| formula | system | functional | remark | result |
|---|---|---|---|---|
| gas-phase ion-pair formation e⁻ + AlH2(OEt) → AlH2⁻ + OEt⁺ (rearranged) + e⁻ | - | B2GP-PLYP-D3(BJ)//ωB97X-D3(BJ) | not checked against measurements | thermodynamic threshold (T = 0 K) 10.32 eV |
| GaAs (F-43m) with Te on 3.7% of the As sites (8.1×10²⁰ cm⁻³) | periodic array of neutral dopants, at the undoped r2SCAN lattice, no spin-orbit coupling | TASK on r2SCAN geometries | not checked against measurements | ratio of doped to pristine band group velocity at the Fermi level, with supercell folding corrected for 1; unfolded-band spectral weight at kF 97 %; Te character of the band at the Fermi surface 2.8 %; projected weight of the undoped band on the atom to be replaced, at the Fermi surface 1.4 % |
| AlN(10-10) fully covered with Al–NH2 and N–H groups (one adsorbate per top-layer Al or N) | band of the symmetric N-H stretch of hydrogen-bonded NH2 bonded to Al (one mode per cell) at the reacting site after the step N-H* + Hf(NMe2)4 → N-Hf(NMe2)3* + HNMe2, 0.9 nm² surface cell | PBEsol | the product may have lower forms | average length of the bonds undergoing the stretching vibration 1.031 angstrom |
| amorphous Al2O3 surface at a coverage of 7.2 OH per nm² | surface O atom (bonded to H and Al, and to Ti of the adsorbate; 0.7 Å below the adsorbate-free surface's top heavy atom) beside intact adsorbed TiBr4, at a coverage of 0.90/nm² | PBEsol ΔSCF on r2SCAN+rVV10 geometries | its lab check passed, but had no case like this; one small patch, and a learned potential made the glass; the surface is metastable, as it has a lower form; partly dissociated, with a bond stretched by over 18%; a bond of the surface opens | O 1s core-level binding energy (CLBE, from the surface's pre-adsorption vacuum level, aligned to one measured peak) 536.81 eV; O 1s binding energy shift relative to the substrate peak 0.77 eV |